Computed values

HSE06 predicts that the Au–F complex (Au(Si)–F(i)) in diamond cubic Si (space group #227) (charge +1, spin 1/2, about Cs symmetry, nucleus: Si with 4 Si at 2.35 to 2.36 Å, 3.69 Å from the atom with the most spin, mean of 2 alike) (remark: the isotropic part lacks core polarization) has an isotropic ²⁹Si hyperfine coupling a of -15.7 MHz and an axial ²⁹Si hyperfine coupling b (A∥ = a + 2b) of -2.86 MHz.
r²SCAN on HSE06 geometries gives a N interstitial (N(i)) in β-Si3N4 (charge +2, spin 1/2, about Cs symmetry, nucleus: Si with 4 N at 1.68 to 1.94 Å, 2.48 Å from the atom with the most spin) (remark: the isotropic part lacks core polarization) an isotropic ²⁹Si hyperfine coupling a of -47.1 MHz and an axial ²⁹Si hyperfine coupling b (A∥ = a + 2b) of -7.91 MHz.